Simulation summary

formula, symmetry, theory, result
NpCeK2N4, "P2/m, no. 10", r²SCAN, absolute local spin moment on Np including SOC 0.98 μ_B
La6NiGe2, P-62m, r²SCAN, electric field gradient Vzz at Ni 4.66 ×10²¹ V/m²; η of the EFG at Ni 0.00; absolute value of the nuclear quadrupole coupling constant of nickel 18.2 MHz; highest Ni NQR frequency 9.12 MHz; electric field gradient Vzz at Ge -1.43 ×10²¹ V/m²; η of the EFG at Ge 0.00
AgCo(SO4)2, P-1, r2SCAN+U, C44 26.7 GPa; C55 22.7 GPa; C66 30.5 GPa; C14 -2.6 GPa; C15 -2.1 GPa; C16 0.4 GPa
C10H12ClN3O3S, "Cc, no. 9", r2SCAN with spin–orbit coupling, hole-band spin splitting 0.00 meV; magnitude of the conduction-band spin splitting 0.00 meV